Simulation summary

Formula & Symmetry & Method & Shear modulus [GPa] & Young's modulus [GPa] & Poisson ratio & Density [g/cm³] & Hydrostatic bulk modulus [GPa] & Universal anisotropy index \\
\hline
Zr₄Co₂In₄Sn & P2/m & r²SCAN & 62.3 & 155 & 0.24 & 7.88 & 101 & 0.13 \\
V₂Al & I4/mmm & r²SCAN & 90.0 & 218 & 0.21 & 5.05 & 126 & 0.85 \\
AuSbTe & C2/c & r2SCAN+rVV10 & 25.3 & 62.2 & 0.23 & 9.09 & 36.0 & 1.1 \\
V4Mn5Si & P4/mmm & r²SCAN & 88.2 & 205 & 0.16 & 6.43 & 99.8 & 0.23 \\
Ag₃Ga₄ & P-1 & r²SCAN & 21.3 & 58.2 & 0.37 & 8.17 & 68.3 & 2.1 \\
EuFe₂Al₈ & Pbam & r²SCAN & 70.4 & 168 & 0.19 & 4.41 & 91.3 & 0.07 \\
AgTe₂Se₄ & P-1 & r2SCAN+rVV10 & 14.3 & 38.3 & 0.34 & 6.01 & 36.6 & 1.2 \\
CaYAu₂Ga₄ & Amm2 & r²SCAN & 53.7 & 134 & 0.25 & 8.67 & 88.6 & 0.30 \\